formula & case & theory & remark & result \\
\hline
α-quartz SiO2(10-10) surface with 7.6 vicinal Si-OH groups per nm² & etch step (*O)2SiF2 + HF(g) + HF(g) → (*O)SiF3 + *OH + HF(g) (HF breaking the Si-O back bond, with a second HF as the proton's relay; once the site has reacted with 1 HF), 1.31 nm² cell & transition-state theory on HSE06-D3(BJ)//r2SCAN+rVV10 with a ωB97M-V cluster correction & r2SCAN+rVV10 missed its lab check on barriers; a higher saddle may lie on the way & base-10 logarithm of the first-order rate constant in s⁻¹ for reaction of the adsorbed reactant at 25 °C -19.8; base-10 logarithm of the first-order rate constant in s⁻¹ for reaction of the adsorbed reactant at 250 °C -6.7; base-10 logarithm of the first-order rate constant in s⁻¹ for reaction of the adsorbed reactant at 600 °C 0.2 \\
(111)-oriented germanium in which every top surface atom carries one H atom & etch step (*Ge)2Ge(OH)2 + H2O(g) + H2O(g) → (*Ge)Ge(OH)3 + *GeH + H2O(g) (H2O breaking the Ge-Ge back bond, with a second H2O as the proton's relay; once the site has reacted with 1 H2O), 1.25 nm² cell & transition-state theory on RPBE//r2SCAN+rVV10 & r2SCAN+rVV10 missed its lab check on barriers & base-10 logarithm of the first-order rate constant in s⁻¹ for reaction of the adsorbed reactant at 25 °C -21.4; base-10 logarithm of the first-order rate constant in s⁻¹ for reaction of the adsorbed reactant at 250 °C -7.2 \\